Calculated properties

formula, symmetry, case, functional, remark, result, experimental value
ScZrIrAg, F-43m, "(110) surface plane, 4.7 Å slab", HSE06 hybrid DFT, -, calculated band gap 0.00 eV, -
anti-B-sesquioxide-type magnesium nitride, -, "(001) surface plane, 10.6 Å slab", HSE06 hybrid DFT, -, electron affinity (EA) 3.61 eV, -
ZnInGa, C2/m, "(001) surface plane, 17.9 Å slab", HSE03+SOC, -, density of electronic states g(E) within roughly 0.2 eV on either side of the Fermi level 0.353 states/eV per atom, -
Mg2NiS2O2, Cmmm, -, DFT (PBEsol), doubtful: the cell and its end members may not have kept one structure, excess enthalpy over a mechanical mixture of Cmmm Mg2NiO4 and Cmmm Mg2NiS4 160.1 meV atom⁻¹, -
La3RhAu, -, "(110)-oriented film, thickness ≈ 12 Å, indices referred to the ordered cell", HSE06 hybrid DFT, -, density of electronic states g(E) within roughly 0.2 eV on either side of the Fermi level 0.853 states/eV per atom, -
Pt5Ag, Pm, -, r2SCAN meta-GGA, -, density of electronic states g(E) within roughly 0.4 eV on either side of the Fermi level 1.328 states/eV per atom, -
CaAgZnSi2, I-4m2, "neutral Ag(i) center, 25 atoms per supercell, pure elements as reference", r2SCAN meta-GGA, -, E_f 2.58 eV, -
4Hb-tantalum(IV) sulfide, P6_3/mmc, "Sb(Ta) center (site 1 of 2), sublattice concentration 1/12", r2SCAN+D3(BJ), -, substitution energy E_sub 4.26 eV, -
Pd6Cu2Ge, P-62m, -, DFT (PBEsol), -, density of electronic states g(E) within roughly 0.2 eV on either side of the Fermi level 0.488 states/eV per atom; G_VRH 49.05 GPa; polycrystalline Young's modulus (Hill) 135.2 GPa; single-crystal elastic constant C11 252.8 GPa; single-crystal elastic constant C12 178.7 GPa; single-crystal elastic constant C13 136.0 GPa, -
hexagonal MnCoGe, -, "Au(Mn) center, sublattice concentration 1/12", r2SCAN meta-GGA, -, substitution energy E_sub 1.57 eV, -
MgY4In3, I4/mmm, "(100) surface plane, 10.5 Å slab", N12, -, density of electronic states g(E) within roughly 0.2 eV on either side of the Fermi level 0.873 states/eV per atom, -
Mg2HfPd9, P4/mmm, "Cd(Mg) center, sublattice concentration 1/4", DFT (PBEsol), -, substitution energy E_sub 0.84 eV, -
V2AgO6, P-1, -, DFT-LDA, -, largest atomic spin magnetic moment 0.406 μB, -
VW4CN4, P3m1, -, r2SCAN meta-GGA, -, a 2.855 angstrom; c 14.05 angstrom, -
MnBiO4, -, "(110) film, about 8 Å thick (on the ordered crystal's own axes), with Se for the outermost O", r2SCAN meta-GGA, -, calculated band gap 0.00 eV, -
Pd3Te2, Ibam, -, r2SCAN+SOC, -, density of electronic states g(E) within roughly 0.2 eV on either side of the Fermi level 0.578 states/eV per atom, -
TiMn2Al, P4/mmm, "neutral Ti(Al) center, 32 atoms per supercell, pure elements as reference", r2SCAN meta-GGA, doubtful, E_f 0.91 eV, -
Nb8Co, I4/mmm, "(100) surface plane, 14.4 Å slab", DFT (PBEsol), -, total magnetic moment per atom 0.08 μB/atom, -
Zn4Se3Te, Pmm2, "Bi(Te) center, sublattice concentration 1/4", HSE06+D3(BJ), doubtful: it includes the strain energy of another functional's geometry, substitution energy E_sub 1.94 eV, -
Sc2CoSi2, P4/mbm, "neutral V(Sc) center, 30 atoms per supercell, pure elements as reference", WC, doubtful: it includes the strain energy of another functional's geometry, E_f 3.58 eV, -
Mg3Cd2HgS6, Cm, -, HSE06 hybrid DFT, -, calculated largest spacing between adjacent energy levels near the Fermi level 2.554 eV; calculated HOMO-LUMO gap 2.554 eV, -
WMo2Co2, I4mm, "(110) surface plane, 4.4 Å slab", HSE12, doubtful, E_vac − EF 4.92 eV, -
Mn3NiSn8, P422, -, MACE-MPA-0 (machine-learned potential), not the ground state, ΘD (elastic) 249.7 K, -
CdSn2As2, R-3m, "(11-20) surface plane, 8.1 Å slab", r2SCAN meta-GGA, -, density of electronic states g(E) within roughly 0.2 eV on either side of the Fermi level 0.227 states/eV per atom, -
ZnSe (zinc(II) selenide), Pmmn, "(010) surface plane, 6.1 Å slab", Stillinger-Weber (force field), -, surface energy γ 0.36 J/m^2, "ZnSe (F-43m): surface energy = 0.6 J/m² ((110) face, fracture energy, fracture experiments)"
HfCoPt2, P4/mmm, -, PET-OMat-S (machine-learned potential), -, bulk modulus B0 220 GPa, -
Mg4Ag3Sn, R-3m, "(11-20) surface plane, 7.1 Å slab", HSE06 hybrid DFT, -, density of electronic states g(E) within roughly 0.2 eV on either side of the Fermi level 0.251 states/eV per atom, -
Cd3ZnSSe3, Amm2, "neutral V(Se) center (next to 2 Cd and 2 Zn), 32 atoms per supercell, pure elements as reference", HSE06 hybrid DFT, doubtful: it includes the strain energy of another functional's geometry, E_f 3.37 eV, -
thortveitite-type manganous pyrophosphate, C2/m, "Fe(Mn) center, sublattice concentration 1/8", r2SCAN meta-GGA, not the ground state, a 6.634 angstrom; lattice constant b 8.565 angstrom; c 4.529 angstrom; mean dopant-site bond length (CN = 6) 2.152 angstrom; atomic volume change ΔΩ/Ω0 -0.504 %, -
Ta4Nb3, R-3m, -, HSE06 hybrid DFT, -, calculated band gap 0.00 eV, -
CaIn2Ge2, P-3m1, "(11-20) surface plane, 4.4 Å slab", optB88-vdW, -, ionization potential 4.34 eV, -
MoRu2Si, P4/mmm, "neutral Mo(Si) center, 32 atoms per supercell, pure elements as reference", r2SCAN meta-GGA, -, E_f 2.08 eV, -